monoclinic HfO2(001) (aminated, bridging NH2: 3.8 nm⁻², bridging OH: 3.8 nm⁻²), reaction Ru(tmm)(CO)3 → Ru(tmm)(CO)2* + CO (Ru(tmm)(CO)3 = tricarbonyl(trimethylenemethane)ruthenium), 1.06 nm² surface unit cell by HSE06-D3(BJ)//r2SCAN+rVV10 (remark: not checked against measurements; the slab has a lower form) => reaction energy (from the separated reactants to the adsorbed products) 0.40 eV, reaction energy (from the separated reactants to the separated products) 0.68 eV, reaction energy (from the separated reactants to the separated products, with the surface annealed) 0.56 eV, desorption energy of the gaseous product 0.27 eV